1. amorphous Al2O3 film surface with an areal OH density of 7.2/nm², reaction O-H* + hexyne → O-(hexyne·H)* (hexyne = 3-hexyne), surface cell area 1.11 nm², p = 10 Pa: transition-state theory on rev-vdW-DF2//r²SCAN+rVV10 (remark: this method missed its lab check on sticking probabilities; a lower path may exist; includes a surface proton's move; one patch of a glass that a learned potential made; the product can fall back, so it assumes a further step that takes 1 s; the slab has a lower form) log10 of the net rate per site in s⁻¹ at 150 °C, ignoring competing reactions -11.7, log10 of the net rate per site in s⁻¹ at 250 °C, ignoring competing reactions -10.4, log10 of the net rate per site in s⁻¹ at 350 °C, ignoring competing reactions -11.1, log10 of the net rate per site in s⁻¹ at 450 °C, ignoring competing reactions -11.6
2. SiO2(101) (α-cristobalite, 4.9 Si-H/nm²), reaction Si-H* + SiMe3(NMe2) → Si-SiMe3* + HNMe2 (SiMe3(NMe2) = (dimethylamino)trimethylsilane), surface cell area 1.63 nm², p = 10 Pa: transition-state theory on r²SCAN+rVV10 (remark: this method missed its lab check on sticking probabilities; with estimated vibrations) log10 of the net rate per site in s⁻¹ at 150 °C, ignoring competing reactions -22.6, log10 of the net rate per site in s⁻¹ at 250 °C, ignoring competing reactions -18.8, log10 of the net rate per site in s⁻¹ at 350 °C, ignoring competing reactions -16.3, log10 of the net rate per site in s⁻¹ at 450 °C, ignoring competing reactions -14.4